DFT results

GGA-PBEsol gives the (100) Mg₂GaAl₂ surface (space group P2/m) (13.0 Å slab) a density of states within about 0.2 eV of the Fermi level of 0.408 states/eV per atom. rVV10 gives NbSeSI₂ (space group P1̄) (remark: without LO-TO splitting) a top optical phonon of 434 cm⁻¹. GGA-PBEsol gives the (001) surface of LiCaSb (space group Pnma) (12.3 Å film) a mean distance to the nearest neighbour of 2.864 Å, a distance between the film's outermost nuclei of 11.00 Å and a shortest distance between two atoms of 2.714 Å. HSE06 predicts that B on the N site in ordered Sc₁.₅Al₀.₅N (space group P6₃/mmc) (1/16 substitution) has a density of states within about 0.4 eV of the Fermi level of 0.259 states/eV per atom. GGA-PBEsol predicts that HfPtCuIn (space group F4̄3m) has a density of states within about 0.2 eV of the Fermi level of 0.372 states/eV per atom, a mean Fermi velocity of 4.676 10⁵ m/s, a shear modulus (Hill average) of 39.54 GPa, a Young's modulus (Hill average) of 109.8 GPa, an elastic constant C11 of 181.8 GPa and an elastic constant C12 of 156.3 GPa. LDA gives a neutral O interstitial in In3Ga2AlSb6 (space group P2) (24-atom cell) a calculated gap between filled and empty levels of 0.028 eV. r²SCAN gives the (010) Rh₂Ni surface (space group Pmmn) (9.2 Å slab) a density of states within about 0.2 eV of the Fermi level of 1.441 states/eV per atom, a spin polarisation near the Fermi level of -15.21 % and a largest spin moment on one atom of 0.965 μB. r²SCAN predicts that MgGaAlSe₃Te (space group P1) has an elastic Debye temperature of 240.2 K. GGA-PBEsol predicts that a (001) thin film of CsNaZnS₂ (slab thickness of about 8 Å, surface indexed in the ordered cell) has an electron affinity of 2.3 eV. DD-PBE0 gives a neutral P-site vacancy (site 2 of 8) in ordered Ga₀.₁₂₅Al₀.₈₇₅P (space group P3m1) (48-site supercell) (remark: doubtful: the run may have ended in a false, metastable or unconverged electronic or spin state) a net spin moment of the cell of 0.500 μB and a largest spin moment on one atom of 0.102 μB. PET-MAD-S 1.6 (machine-learned potential) gives Au₂Sn₃ (space group R3̄c) a volume of 25 Å³ per atom. HSE06 predicts that the (112̄0) SrPdF₆ surface (space group R3̄m) (7.3 Å slab) has a mean distance to the nearest neighbour of 1.983 Å, a distance between the film's outermost nuclei of 6.325 Å and a shortest distance between two atoms of 1.881 Å.